According to DFT (r2SCAN), the (201) facet of tetragonal Sc₂Mo₃O₁₂ (P4̄2₁m) has a valence band maximum below the vacuum level of 8.01 eV.

According to DD-RSH-CAM with spin-orbit coupling, monoclinic BaZn(PO₄)F (P2₁/c) has a computed electronic band gap of 8.83 eV.

According to DFT (r2SCAN), Ti10Si5Te2 (Ccce) has a shear modulus G of 78 GPa and a Young's modulus E of 194 GPa.

According to DFT (r2SCAN), Ti4Au3N2 (P63/mmc) has a bulk modulus K of 179 GPa.

According to hybrid DFT (HSE06), monoclinic Zn₄GeS₆ (Cc) has a computed electronic band gap of 2.54 eV.

According to DFT (r2SCAN), cubic BaSrTiGeO₆ (F4̄3m) has a formation energy of -2.92 eV/atom.

At the r2SCAN+D4 level, monoclinic BiHgO₂Cl (P2₁/m) shows a mean atomic volume of 19.5 A^3/atom.

At the r2SCAN+U level, LiFeCrO4 (Pnma) shows a bulk modulus K of 113 GPa.

According to r2SCAN+rVV10, orthorhombic Ta₂₈AgTe₄Se₄ (Cmmm) has a computed electronic band gap of 0.00 eV.

At the DFT (r2SCAN) level, CoRuAlSi (P21) shows a mean atomic volume of 12.4 A^3/atom.

At the DFT (r2SCAN) level, Li4Ag9Te2 (P-3) shows a net magnetization of 0.00 μ_B/atom.

According to r2SCAN+rVV10, tetragonal HgCdTe₂ (P4₂/m) has a net magnetization of 0.00 μ_B/atom.

At the r2SCAN+rVV10 level, KLaTi3Bi3Sb2 (C2/m) shows a shear modulus G of 18 GPa and a Young's modulus E of 47 GPa.

According to DFT (r2SCAN), the (001) facet of tetragonal La₂Tm₃Ru₂ (I4/mmm) has a surface energy γ of 0.72 J/m2.

At the DFT-PBEsol level, the (011̄1) facet of trigonal Ni₂Ga₂Al (P3̄m1) (treated as non-magnetic) shows a vacuum work function of 4.50 eV.

At the DFT (r2SCAN) level, Rb2HfO2(O2) (Cmcm) shows a formation energy of -2.29 eV/atom.